- non-crystalline InGaZnO₄, Zn atom (with a share of the trapped electrons; neighbours O at 1.85, 1.88 and 1.95 Å; nearest metal In at 2.89 Å; 3.29 Å from the defect) at an O vacancy (charge 0; the missing O was bonded to 2 Ga and 1 Zn; nearest metals In at 2.1 Å, Zn at 2.1 Å, Ga at 2.2 Å, Ga at 2.9 Å and In at 3.2 Å): r2SCAN meta-GGA (remark: such values missed their lab check; a learned potential made the glass) ⁶⁷Zn quadrupole coupling constant (C_Q) 50.2 MHz, η_Q 0.50